Calculated properties

Calculations on TaWMo3 in Cm (-2.4% equibiaxial strain in (001)) with r²SCAN yield a mean density of states in a window of roughly ±0.2 eV centred on EF of 0.448 states/eV per atom, an elastic strain energy of 23.41 meV atom⁻¹ and a mean in-plane stress (negative in compression) of -9.723 GPa.
Calculations on Al2Si2O7 in P2_1/c with GGA-PBEsol yield a volume per atom of 10.5 Å^3/atom.
With optB88-vdW, we obtain for WCu3Al2 in P63/mmc a theoretical bandgap of 0.00 eV.
Calculations on WCo3Si5 in I-4m2 (-0.8% biaxial strain in the (001) plane) with HSE yield a volume per atom of 12.9 Å^3/atom.
With EAM (force field), we obtain for Pt2NiCu9 in Cmmm a bulk modulus K of 154 GPa.
With HSE, we obtain for 2H-AlN (shear strain of +2.25% between the [11-20] and [1-100] directions) a theoretical smallest direct gap of 5.614 eV, a hole conductivity effective mass (directional harmonic mean) of 0.676 mₑ, an elastic strain energy of 2.199 meV atom⁻¹ and a τ of 2.992 GPa. In experiments on unstrained AlN (wurtzite, P63mc), the band gap is 6.2 eV (298 K).
With GW (G₀W₀@HSE06), we obtain for ordered CsBa0.5Sr0.5TeF in P4mm (under 1.5 GPa pressure) a theoretical bandgap of 2.67 eV.
With GGA-PBEsol, we obtain for V4MoGe3 in I4/mcm a volume per atom of 13.8 Å^3/atom.
Calculations on ordered Sn0.5Ge0.5Pb5 in P3m1 with GGA-PBEsol yield a heat of formation of 0.30 eV per atom.
Calculations on ordered Li0.5Na0.5BiS2 in P2/m with PET-MAD-S 1.6 (machine-learned potential) yield a bulk modulus K of 44 GPa.
With HSE, we obtain for Ga2AlAs3 in F222 (with the lattice vectors of Ga2AlSb3) a mean density of states in a window of roughly ±0.2 eV centred on EF of 0.333 states/eV per atom.
Calculations on Mg4S2I3Br in Cm with HSE06+D3(BJ) (remark: without LO-TO splitting) yield a highest Γ-point phonon frequency of 347 1/cm.